Simulation summary

| Compound | Symmetry | Case | Theory | Remark | Result |
|---|---|---|---|---|---|
| Zr₄NiCu intermetallic | P4/mcc | neutral Zr vacancy, 24-atom cell | r2SCAN meta-GGA | - | density of states within about 0.4 eV of the Fermi energy 1.063 states/eV per atom |
| barium magnesium aluminum germanide (Ba₂Mg₃AlGe₄) | P4̄m2 | - | mBEEF | - | density of states within about 0.4 eV of the Fermi energy 0.163 states/eV per atom |
| zirconium titanium indium selenide (Zr₃TiIn₃Se₈) | R3̄m | - | vdW-DF3-opt1 | - | density of states within about 0.4 eV of the Fermi energy 0.538 states/eV per atom |
| PtZn₃ intermetallic | Pm3̄m | Mn-for-Pt substitution, 1 in 8 | HISS | - | density of states within about 0.4 eV of the Fermi energy 0.212 states/eV per atom; spin polarisation of the electronic states near the Fermi level 8.60 %; total spin magnetic moment of the cell 3.816 μ_B; highest spin moment of any atom 4.328 μ_B |
| chromium tantalum fluoride (CrTaF₆) | P4/mmm | - | DFT-LDA | - | density of states within about 0.4 eV of the Fermi energy 0.500 states/eV per atom; spin polarisation of the electronic states near the Fermi level 7.76 %; highest spin moment of any atom 3.214 μ_B |
| MoIr5RhGa | Pmmm | - | HSE06 hybrid DFT | - | density of states within about 0.4 eV of the Fermi energy 0.411 states/eV per atom; Hill-averaged shear modulus G_H 191.3 GPa; isotropic Young's modulus in the Voigt–Reuss–Hill (VRH) scheme 481.5 GPa; max. Γ phonon freq. (computed cell) 223.1 cm⁻¹; energy of mixing ΔE_mix (reference states: MoRh₆Ga and MoIr₆Ga, both in space group P4/mmm) -6.819 meV per atom; Poisson's ratio ν_H in the Hill approximation 0.259 |
| calcium titanium platinum silicide (Ca₂TiPt₃Si₄) | P4̄m2 | neutral Si self-interstitial, 30-atom cell | BEEF-vdW | - | density of states within about 0.4 eV of the Fermi energy 0.475 states/eV per atom |
| Pt₂Cu₃ intermetallic | C2/m | - | HSEsol | - | density of states within about 0.4 eV of the Fermi energy 0.339 states/eV per atom |
| titanium tantalum germanide (TiTaGe) | P31m | Zr-for-Ti substitution, 1 in 9 | r2SCAN meta-GGA | - | density of states within about 0.4 eV of the Fermi energy 0.707 states/eV per atom |
| Au4Cu3Zn | C2/m | Pd substituting for Cu (next to 8 Au and 4 Zn), 1 in 12 | r2SCAN meta-GGA | - | density of states within about 0.4 eV of the Fermi energy 0.301 states/eV per atom |
| La₂RhIn₈ intermetallic | P4/mmm | Ag-for-In substitution (site 2 of 3), 12.5% Ag | rVV10 | doubtful: the average over energy may be far from the value at the Fermi level itself, and can even change the other way | density of states within about 0.4 eV of the Fermi energy 0.505 states/eV per atom |
| BCoNSc | P4/nmm | neutral O interstitial, 32-atom cell | HSE06 hybrid DFT | - | density of states within about 0.4 eV of the Fermi energy 0.138 states/eV per atom |